amorphous InGaZnO4 (cooled at 3 K/ps), In atom (bonded to 5 O; 3.27 Å from the defect) at interstitial H (charge -1; as H on metal; nearest metals Zn at 1.6 Å, Zn at 1.7 Å, Ga at 2.7 Å, In at 2.9 Å and In at 3.3 Å) by HSE06 on r2SCAN geometries (remark: such values missed their lab check, which had only other elements; a learned potential made the glass; usually not the lowest form at this charge) -> quadrupole coupling C_Q of ¹¹⁵In -252 MHz